DFT results

Ga$_4$AsPSb$_2$ (space group #115), strained +2.25% in shear between [110] and [001] by PBE → mean distance to the nearest neighbour 2.523 Å, shortest distance from P to its first shell of neighbours 2.457 Å, longest distance from P to its first shell of neighbours 2.473 Å